{"formula": "Gd-Pd-Al compound GdPd2Al3", "sg": "P6/mmm, #191", "xc": "PBEsol+SOC", "net magnetization [Bohr magnetons per atom]": 1.17}